Crystal & Space group & Theory & Electronic density of states near the Fermi level (within about 0.4 eV) [states/eV per atom] \\
\hline
HfMoS₂Te₂ & Cm & rev-vdW-DF2 & 0.439 \\